monoclinic HfO2 (P21/c), Nb on Hf's site next to interstitial O, charge -2, spin 1/2, about C1 symmetry, nucleus: O with 1 Nb at 2.03 Å, 3 Hf at 2.11 to 2.82 Å and 1 O at 2.31 Å, 2.03 Å from the atom with the most spin / r²SCAN on HSE06 geometries (remark: in a test radical the isotropic part was over 25% off the all-electron value) / isotropic hyperfine parameter a for ¹⁷O: -1.61 MHz / ¹⁷O anisotropic hfi parameter (A∥ − a)/2: -3.97 MHz
θ-Al2O3 (No. 12), (F(O)–H(i)) defect complex, charge -1, spin 1/2, on the O site with 3 Al at a mean 1.83 Å, about C1 symmetry, nucleus: O with 3 Al at 1.76 to 1.79 Å, 1.76 Å from the atom with the most spin / HSE (remark: this charge is never the stable one) / isotropic hyperfine parameter a for ¹⁷O: -141 MHz / ¹⁷O anisotropic hfi parameter (A∥ − a)/2: -10.6 MHz / ¹⁷O C_Q: 2.89 MHz / EFG asymmetry parameter η: 0.43 / spin-up minus spin-down electron count in the atom's Voronoi cell: 0.079 electrons / N_s↑ − N_s↓ in the atom's PAW sphere: 0.015 electrons
monoclinic ZrO2, (Cl(O)–N(O)) defect complex, charge +1, spin 1/2, on the O site with 3 Zr at a mean 2.09 Å and the O site with 3 Zr at a mean 2.09 Å, about C1 symmetry, nucleus: O with 3 Zr at 2.04 to 2.22 Å, 2.77 Å from the atom with the most spin / PBEsol on HSE06 geometries (remark: this charge is never the stable one) / isotropic hyperfine parameter a for ¹⁷O: -8.72 MHz / ¹⁷O anisotropic hfi parameter (A∥ − a)/2: -6.97 MHz / ¹⁷O C_Q: -0.71 MHz / spin-up minus spin-down electron count in the atom's Voronoi cell: 0.045 electrons
ordered Hf0.5Zr0.5O2 (No. 7), (La(Zr)–W(Hf)) defect complex, polar orthorhombic phase, Hf and Zr in alternate (001) planes, charge -3, spin 1, about C1 symmetry, nucleus: O with 2 Zr at 2.00 to 2.10 Å and 1 W at 2.07 Å, 2.07 Å from the atom with the most spin / PBEsol on HSE06 geometries / isotropic hyperfine parameter a for ¹⁷O: -3.21 MHz / ¹⁷O anisotropic hfi parameter (A∥ − a)/2: 2.55 MHz / spin-up minus spin-down electron count in the atom's Voronoi cell: 0.080 electrons
beta-Ga2O3 (C2/m), Tc on Ga's site, charge +2, spin 1, on the Ga site with 6 O at a mean 2.00 Å, about C1 symmetry, nucleus: O with 2 Ga at 1.87 to 2.02 Å and 1 Tc at 1.95 Å, 1.95 Å from the atom with the most spin / r²SCAN on HSE06 geometries (remark: in a test radical the isotropic part was over 25% off the all-electron value) / isotropic hyperfine parameter a for ¹⁷O: -11.0 MHz / ¹⁷O anisotropic hfi parameter (A∥ − a)/2: -6.71 MHz
A-La2O3, (Ge(La)–Ge(La)) defect complex, charge -1, spin 1/2, about C1 symmetry, nucleus: O with 1 Ge at 1.82 Å and 3 La at 2.51 to 2.74 Å, 1.82 Å from the atom with the most spin / DD-PBE0 on HSE06 geometries (remark: this charge is never the stable one) / isotropic hyperfine parameter a for ¹⁷O: -51.1 MHz / ¹⁷O anisotropic hfi parameter (A∥ − a)/2: -18.1 MHz / ¹⁷O C_Q: -5.33 MHz / spin-up minus spin-down electron count in the atom's Voronoi cell: 0.108 electrons
rutile (TiO2), Pt(Ti), charge +2, spin 1, about C1 symmetry, nucleus: O with 3 Ti at 1.91 to 2.00 Å, 2.77 Å from the atom with the most spin, mean of 2 alike / DD-PBE0 on HSE06 geometries / isotropic hyperfine parameter a for ¹⁷O: -0.95 MHz / ¹⁷O anisotropic hfi parameter (A∥ − a)/2: -1.54 MHz / spin-up minus spin-down electron count in the atom's Voronoi cell: 0.017 electrons
wurtzite ZnO (P63mc), Ag on Zn's site next to a vacancy of O, charge 0, spin 1/2, about Cs symmetry, nucleus: O with 4 Zn at 1.95 to 1.99 Å, 3.49 Å from the atom with the most spin, mean of 2 alike / PBEsol on HSE06 geometries (remark: this charge is never the stable one) / isotropic hyperfine parameter a for ¹⁷O: -12.1 MHz / ¹⁷O anisotropic hfi parameter (A∥ − a)/2: -4.90 MHz / ¹⁷O C_Q: -0.64 MHz / spin-up minus spin-down electron count in the atom's Voronoi cell: 0.032 electrons
rock-salt MgO, (B(Mg)–N(O)) defect complex, charge +1, spin 1/2, about Cs symmetry, nucleus: O with 6 Mg at 2.08 to 2.18 Å, 2.93 Å from the atom with the most spin, mean of 2 alike / r²SCAN on HSE06 geometries (remark: this charge is never the stable one; in a test radical the isotropic part was over 25% off the all-electron value) / isotropic hyperfine parameter a for ¹⁷O: -9.89 MHz / ¹⁷O anisotropic hfi parameter (A∥ − a)/2: -8.87 MHz
alpha-quartz GeO2, (Hf(Ge)–N(O)) defect complex, charge +1, spin 1, about C1 symmetry, nucleus: O with 2 Ge at 1.74 Å, 3.04 Å from the atom with the most spin / PBEsol on HSE06 geometries / isotropic hyperfine parameter a for ¹⁷O: -4.29 MHz / ¹⁷O anisotropic hfi parameter (A∥ − a)/2: -1.46 MHz / ¹⁷O C_Q: -7.15 MHz / spin-up minus spin-down electron count in the atom's Voronoi cell: 0.018 electrons
zircon-type ZrSiO4, (Y(Zr)–H(i)) defect complex, charge -1, spin 1/2, about C1 symmetry, nucleus: O with 1 Si at 1.61 Å and 2 Zr at 2.20 to 2.22 Å, 2.22 Å from the atom with the most spin / PBEsol on HSE06 geometries (remark: this charge is never the stable one) / isotropic hyperfine parameter a for ¹⁷O: 5.81 MHz / ¹⁷O anisotropic hfi parameter (A∥ − a)/2: -0.49 MHz / ¹⁷O C_Q: -2.39 MHz / spin-up minus spin-down electron count in the atom's Voronoi cell: 0.024 electrons
alpha-quartz SiO2, (Zr(Si)–F(i)) defect complex, charge 0, spin 1/2, about C1 symmetry, nucleus: O with 2 Si at 1.61 Å, 2.42 Å from the atom with the most spin / DD-PBE0 on HSE06 geometries / isotropic hyperfine parameter a for ¹⁷O: -7.86 MHz / ¹⁷O anisotropic hfi parameter (A∥ − a)/2: -6.65 MHz / ¹⁷O C_Q: -4.59 MHz / spin-up minus spin-down electron count in the atom's Voronoi cell: 0.032 electrons
HfSiO4 (I41/amd), Ti on Hf's site next to interstitial H, charge 0, spin 1/2, about C1 symmetry, nucleus: O with 1 Si at 1.61 Å, 1 Ti at 2.09 Å and 1 Hf at 2.21 Å, 2.09 Å from the atom with the most spin / DD-PBE0 on HSE06 geometries / isotropic hyperfine parameter a for ¹⁷O: 4.58 MHz / ¹⁷O anisotropic hfi parameter (A∥ − a)/2: -2.26 MHz / ¹⁷O C_Q: 3.03 MHz / spin-up minus spin-down electron count in the atom's Voronoi cell: 0.021 electrons